Computed values

cubic NaLiBa2H6 in Fm-3m
functional: G₀W₀@r2SCAN
theoretical excess of the least direct gap over the band gap by G0W0, before the exciton: 0.00 eV

triclinic CaGe2O5 in P-1
functional: G₀W₀@r2SCAN
theoretical excess of the least direct gap over the band gap by G0W0, before the exciton: 0.04 eV

tetragonal Rb2CaH4 in I4/mmm
functional: G₀W₀@r2SCAN
theoretical excess of the least direct gap over the band gap by G0W0, before the exciton: 0.00 eV

CsScS2 in I-42d
functional: G₀W₀@r2SCAN
theoretical excess of the least direct gap over the band gap by G0W0, before the exciton: 0.00 eV

rhombohedral TiP2O6 in R-3
functional: G₀W₀@r2SCAN
theoretical excess of the least direct gap over the band gap by G0W0, before the exciton: 0.04 eV

alpha-NaOH in Cmcm
functional: G₀W₀@r2SCAN
theoretical excess of the least direct gap over the band gap by G0W0, before the exciton: 0.00 eV

tetragonal BaTh2PN5 in I4/mcm
functional: G₀W₀@r2SCAN
theoretical excess of the least direct gap over the band gap by G0W0, before the exciton: 0.07 eV

antifluorite disodium telluride
functional: G₀W₀@r2SCAN
theoretical excess of the least direct gap over the band gap by G0W0, before the exciton: 0.00 eV

orthorhombic potassium tin trichloride in Pnma
functional: G₀W₀@r2SCAN
theoretical excess of the least direct gap over the band gap by G0W0, before the exciton: 0.00 eV

Zn2BeMoN4 in I-4
functional: G₀W₀@r2SCAN
theoretical excess of the least direct gap over the band gap by G0W0, before the exciton: 0.34 eV

chalcopyrite AgGaS2 in I-42d
functional: G₀W₀@r2SCAN
theoretical excess of the least direct gap over the band gap by G0W0, before the exciton: 0.00 eV

tetragonal RbGaBr4 in I4_1/a
functional: G₀W₀@r2SCAN
theoretical excess of the least direct gap over the band gap by G0W0, before the exciton: 0.00 eV